First-principles data

Sr3LaO4 in No. 12 by r2SCAN meta-GGA => mean interatomic distance between strontium and its 6 nearest neighbouring atoms 2.589 angstrom